DFT results

At the r²SCAN level, tetragonal Mn13Si3 [No. 99] shows a formation energy from the elements of -0.15 eV per atom.

According to r²SCAN, cubic YTaFe4 [No. 216] has a formation energy from the elements of 0.05 eV per atom.

According to r²SCAN, tetragonal Cu7ZnSi2 [No. 139] has a formation energy from the elements of 0.00 eV per atom.

At the r2SCAN+rVV10 level, orthorhombic Fr2CdTe2 [No. 72] shows a formation energy from the elements of -1.04 eV per atom.

At the r2SCAN+rVV10 level, RbNaZrTe3 [C2/c] shows a formation energy from the elements of -1.13 eV per atom.

At the r²SCAN level, rhombohedral BaRhPd2In4 [No. 166] shows a formation energy from the elements of -0.58 eV per atom.

At the r²SCAN level, cubic MnCoIrGa [No. 216] shows a formation energy from the elements of -0.41 eV per atom.

At the r²SCAN level, tetragonal La4IrIn3 [No. 123] shows a formation energy from the elements of -0.64 eV per atom.

According to r²SCAN, tetragonal CrNiIr6 [No. 123] has a formation energy from the elements of -0.10 eV per atom.

At the r²SCAN level, Cu3Au4Ga [Cmmm] shows a formation energy from the elements of -0.03 eV per atom.

At the r²SCAN level, orthorhombic Rh5Ir6Zn [No. 71] shows a formation energy from the elements of -0.03 eV per atom.

According to r2SCAN+rVV10, monoclinic Rb3CeNd2Se6 [No. 12] has a formation energy from the elements of -2.02 eV per atom.

According to r²SCAN, La3Al2 [Immm] has a formation energy from the elements of -0.37 eV per atom.

At the r²SCAN level, tetragonal YAuIn2 [No. 139] shows a formation energy from the elements of -0.64 eV per atom.

According to r2SCAN+rVV10, monoclinic C19H18O2 [No. 9] has a formation energy from the elements of -0.13 eV per atom.

According to r²SCAN, hexagonal ScV3B8 [No. 191] has a formation energy from the elements of -0.83 eV per atom.

At the r2SCAN+U level, monoclinic Ba2CuF6 [No. 12] shows a formation energy from the elements of -3.44 eV per atom.

At the r²SCAN level, tetragonal Mg2Pd9Ag [No. 123] shows a formation energy from the elements of -0.32 eV per atom.

According to r2SCAN+rVV10, monoclinic KNa3Ag2Sb2 [No. 6] has a formation energy from the elements of -0.42 eV per atom.

According to r²SCAN, rhombohedral LaRh6Ga12 [No. 166] has a formation energy from the elements of -0.61 eV per atom.

According to r²SCAN, orthorhombic NaLiGe4O9 [No. 29] has a formation energy from the elements of -1.93 eV per atom.

At the r2SCAN+rVV10 level, monoclinic Na2CrSbTe4 [No. 10] shows a formation energy from the elements of -0.61 eV per atom.

At the r2SCAN+rVV10 level, RuZnSb6 [C2/m] shows a formation energy from the elements of -0.04 eV per atom.

According to r²SCAN, orthorhombic La2Ni2Sn3 [No. 63] has a formation energy from the elements of -0.59 eV per atom.

According to r²SCAN, tetragonal Ba2MnPd3As4 [No. 115] has a formation energy from the elements of -0.85 eV per atom.

At the r²SCAN level, Mn2Pt9In [P4/mmm] shows a formation energy from the elements of -0.48 eV per atom.

At the r2SCAN+U+rVV10 level, Rb2InTiCl6 [P21/c] shows a formation energy from the elements of -1.87 eV per atom.

At the r²SCAN level, Sr11Os4O24 [C2/c] shows a formation energy from the elements of -2.40 eV per atom.

According to r²SCAN, NbIr2 [I41/amd] has a formation energy from the elements of -0.64 eV per atom.

According to r²SCAN, orthorhombic ScCu5In7 [No. 44] has a formation energy from the elements of -0.09 eV per atom.

At the r²SCAN level, monoclinic La4Ge5Si2 [No. 10] shows a formation energy from the elements of -0.79 eV per atom.

According to r²SCAN, orthorhombic BaAu10Sn [No. 47] has a formation energy from the elements of -0.21 eV per atom.